Computed values

[DFT-PBEsol] ordered In0.6Ga0.4Sb (#160): volume = 32 Å³ per atom
[TASK] Na3Tl2InO6 (#12): hole mass (harmonic mean over directions) = 1.371 m_e
[r2SCAN+D4] Ca2BiSbO6 (#146): mean electronic relative permittivity = 4.461, long-wavelength refractive index (mean over directions) = 2.112, birefringence (extraordinary less ordinary index) = -0.011
[DFT-PBEsol] wurtzite BeSe (P63mc), +3% biaxial strain in the (11-20) plane, other dimensions held: energy relative to the unstrained cell = 16.04 meV/atom, mean in-plane stress, positive in tension = 5.369 GPa